When cesium potassium uranium telluride (Cs2KUTe4) [P2/m, no. 10] is calculated with r2SCAN+rVV10, the m* of holes at 8° from the c-axis is 0.90 m0, the hole effective mass along [010] is 1.1 m0 and the hole effective mass at 8° from the a* axis is 2.1 m0.

When cesium chloride (CsCl4) [P21/c, no. 14] is calculated with r2SCAN+rVV10, the hole effective mass along [010] is 9.7 m0, the hole effective mass along a direction 4° from [10−1] is 9.9 m0 and the hole effective mass along a direction 13° from [101] is 15 m0.

We ran r2SCAN+rVV10 on C15H15Cl2N3O4 [P-1, no. 2] and found that its hole effective mass mh* at 20° from the b* axis is 13 m0 and its hole effective mass along a direction 18° from [110] is 40 m0.

We ran r2SCAN on CuHg2BS4 [I-4, no. 82] and found that its effective hole mass parallel to the ab plane is 1.0 m0 and its hole effective mass along the c axis is 0.75 m0.

We ran r2SCAN on LaPrO2Te [I4mm, no. 107] and found that its effective hole mass parallel to the ab plane is 0.40 m0 and its hole effective mass along the c axis is 2.5 m0.

We ran r2SCAN on calcium hafnium nitride (CaHf4N6) [Cmcm, no. 63] and found that its m*h,a is 0.59 m0, its hole effective mass along [010] is 3.1 m0 and its hole effective mass along the c axis is 12 m0.

We ran r2SCAN on Nb2Fe2BiSb [Pm] and found that its m* of holes at 8° from the c-axis is 1.1 m0 and its hole mass transverse to that direction is 1.1 m0.

When PbSnPoSe [R3m] is calculated with r2SCAN+rVV10, the effective hole mass parallel to the ab plane is 0.13 m0 and the hole effective mass along the c axis is 0.088 m0.